Calculated properties

Q: What does RPBE//r²SCAN+rVV10 give for bare Ni(111) (0.62 nm² cell)?
A: The work function Φ is 4.92 eV.

Task: estimate the r²SCAN result for a freestanding [001]-oriented nanowire, 0.78 nm in diameter, of tetragonal AlTi (P4/mmm, No. 123) (indices of the four-atom cell, 12 atoms per repeat, as Al6Ti6) (remark: this method missed its lab check on elements' work functions; magnetic here, unlike the bulk, perhaps spuriously; counted from a Fermi level inside its gap).
Answer: work function 3.40 eV

Q: What does rev-vdW-DF2 give for the N* adlayer on C54-TiSi2(131) (Si/Ti termination, a < b < c) (1.11 nm² cell) (remark: the surface itself rearranges; lies above a mixture of thinner and denser layers in rev-vdW-DF2)?
A: The work function at a coverage of 7.2 per nm² is 5.05 eV, the average QTAIM (Bader) charge per adsorbate at 7.2 nm⁻² is -1.94 e, the work function at a coverage of 9.0 per nm² is 5.16 eV, the average QTAIM (Bader) charge per adsorbate at 9.0 nm⁻² is -1.97 e, the work function at a coverage of 10.9 per nm² is 5.33 eV and the average QTAIM (Bader) charge per adsorbate at 10.9 nm⁻² is -2.01 e.

Q: What does r²SCAN+rVV10 give for a pseudomorphic V film on Au(100) (3 monolayers)?
A: The work function Φ is 3.68 eV, the shortest adlayer–Au(substrate) interatomic distance, first adlayer is 2.73 Å, the average Bader charge of the first-layer atoms is 0.51 e, the top-layer spin magnetic moment per atom (Hirshfeld, absolute value) is 1.25 μ_B and the d-band center (εd) of the topmost layer relative to EF is 0.73 eV.

Task: estimate the PBEsol on rescaled r²SCAN geometries result for a freestanding [110]-oriented nanowire, 0.55 nm in diameter, of cubic Ag (Fm-3m, No. 225) (4 atoms per repeat) (remark: this method missed its lab check on elements' work functions).
Answer: work function 4.46 eV

Q: What does rev-vdW-DF2 give for an adlayer of NH2 on Si-terminated NbSi2(10-12) (1.53 nm² cell) (remark: the surface itself rearranges; at best metastable in rev-vdW-DF2; may be far too high, as forms that rebuild the surface were set aside)?
A: The work function at a coverage of 14.3 per nm² is 2.44 eV and the average QTAIM (Bader) charge per adsorbate at 14.3 nm⁻² is -0.76 e.

Task: estimate the rev-vdW-DF2 result for H adatom overlayer on Hf/N-terminated HfN(100) (1.03 nm² cell) (remark: the program warned about an electronic state).
Answer: work function at a coverage of 17.5 per nm² 5.78 eV, average QTAIM (Bader) charge per adsorbate at 17.5 nm⁻² -0.42 e, work function at a coverage of 19.5 per nm² 6.24 eV, average QTAIM (Bader) charge per adsorbate at 19.5 nm⁻² -0.42 e, work function at a coverage of 23.4 per nm² 5.93 eV and average QTAIM (Bader) charge per adsorbate at 23.4 nm⁻² -0.32 e

Task: estimate the r²SCAN+rVV10 result for a pseudomorphic Nb overlayer on clean MgO(100) (1 monolayer).
Answer: work function Φ 4.60 eV, shortest adlayer–O(substrate) interatomic distance, first adlayer 2.23 Å, average Bader charge of the first-layer atoms -0.05 e, top-layer spin magnetic moment per atom (Hirshfeld, absolute value) 0.49 μ_B and d-band center (εd) of the topmost layer relative to EF 0.64 eV

Task: estimate the r²SCAN result for a free-standing 1.15 nm thick (111) film of Al (Fm-3m) (5 atomic layers, with 7.3 N atoms/nm² adsorbed in an ordered layer on the top face) (remark: this method missed its lab check on elements' work functions).
Answer: mean work function φ (upper and lower surfaces) 3.74 eV

Task: estimate the r²SCAN result for a free-standing 1.33 nm diameter [110] nanowire of Ta (Im-3m) (36 atoms per repeat) (remark: this method missed its lab check on elements' work functions; magnetic here, unlike the bulk, perhaps spuriously).
Answer: work function 3.83 eV

Task: estimate the r²SCAN+rVV10 result for pseudomorphic V on Al(110) (2 monolayers).
Answer: work function Φ 3.97 eV, shortest adlayer–Al(substrate) interatomic distance, first adlayer 2.74 Å, top-layer spin magnetic moment per atom (Hirshfeld, absolute value) 2.47 μ_B and d-band center (εd) of the topmost layer relative to EF 1.00 eV

Task: estimate the RPBE on rescaled r²SCAN geometries result for a free-standing 0.54 nm thick (111) film of RhSi (P213) (8 atomic layers, unlike faces with the top one Rh-terminated and cut 0.81 Å above the next Si layer) (remark: this method missed its lab check on elements' work functions).
Answer: mean work function φ (upper and lower surfaces) 4.69 eV

Q: What does rev-vdW-DF2 give for an atomic O adlayer on Si-terminated TiSi(210) (b < c < a) (0.97 nm² cell)?
A: The work function at a coverage of 8.2 per nm² is 5.17 eV and the average QTAIM (Bader) charge per adsorbate at 8.2 nm⁻² is -1.42 e.

Task: estimate the rev-vdW-DF2//r²SCAN+rVV10 result for initially bare Cu(111), after adsorbing 9.1 H per nm² (0.66 nm² cell) (remark: r2SCAN+rVV10 missed its lab check on level shifts).
Answer: work function Φ 5.04 eV and Φ(modified) − Φ(unmodified) -0.02 eV

Task: estimate the r²SCAN result for an isolated 0.61 nm thick (110) slab of cubic AlNi (Pm-3m, No. 221) (3 atomic layers, with 8.6 H atoms/nm² adsorbed in an ordered layer on the top face) (remark: this method missed its lab check on elements' work functions).
Answer: mean work function φ (upper and lower surfaces) 4.61 eV

Q: What does rev-vdW-DF2 give for one Ti atom on free-standing monolayer 1H-TaS2 with one Ta vacancy (where it lands, in a periodic sheet of 47 atoms)?
A: The E_vac − EF on the atom's side is 6.12 eV.

Q: What does PBEsol on rescaled r²SCAN geometries give for a free-standing 0.63 nm thick (100) film of Mo (Im-3m) (4 atomic layers, with 10.1 N atoms/nm² adsorbed in an ordered layer on the top face) (remark: this method missed its lab check on elements' work functions)?
A: The mean work function φ (upper and lower surfaces) is 3.89 eV.

Task: estimate the r²SCAN result for a free-standing 0.8 nm diameter [110] nanowire of RuAl (Pm-3m) (16 atoms per repeat, as Al8Ru8) (remark: this method missed its lab check on elements' work functions; magnetic here, unlike the bulk, perhaps spuriously).
Answer: work function 4.26 eV

Task: estimate the r²SCAN result for a free-standing 0.56 nm diameter [111] nanowire of Rh (Fm-3m) (12 atoms per repeat) (remark: this method missed its lab check on elements' work functions; magnetic here, unlike the bulk, perhaps spuriously).
Answer: work function 4.28 eV

Task: estimate the rev-vdW-DF2 result for an adlayer of CH3C on Ru(10-15) (1.35 nm² cell).
Answer: work function at a coverage of 0.7 per nm² 4.70 eV, average QTAIM (Bader) charge per adsorbate at 0.7 nm⁻² -0.53 e, work function at a coverage of 3.0 per nm² 4.22 eV, average QTAIM (Bader) charge per adsorbate at 3.0 nm⁻² -0.53 e, work function at a coverage of 4.4 per nm² 3.98 eV and average QTAIM (Bader) charge per adsorbate at 4.4 nm⁻² -0.50 e

Task: estimate the r²SCAN result for a freestanding [100]-oriented nanowire, 0.81 nm in diameter, of cubic RuSi (Pm-3m, No. 221) (12 atoms per repeat, as Ru6Si6) (remark: this method missed its lab check on elements' work functions; magnetic here, unlike the bulk, perhaps spuriously).
Answer: work function 4.46 eV

Task: estimate the r²SCAN+rVV10 result for a pseudomorphic Os film on Ag(100) (2 monolayers).
Answer: work function Φ 5.31 eV, shortest adlayer–Ag(substrate) interatomic distance, first adlayer 2.93 Å, average Bader charge of the first-layer atoms 0.03 e, top-layer spin magnetic moment per atom (Hirshfeld, absolute value) 0.21 μ_B and d-band center (εd) of the topmost layer relative to EF -1.74 eV

Q: What does PBEsol on rescaled r²SCAN geometries give for a free-standing 1.53 nm diameter [110] nanowire of IrAl (Pm-3m) (58 atoms per repeat, as Al29Ir29) (remark: this method missed its lab check on elements' work functions)?
A: The work function is 4.56 eV.

Q: What does RPBE on rescaled r²SCAN geometries give for a free-standing 0.75 nm diameter [111] nanowire of PtAl (P213) (26 atoms per repeat, as Al13Pt13) (remark: this method missed its lab check on elements' work functions; partly reconstructed from the ideal cut)?
A: The work function is 4.34 eV.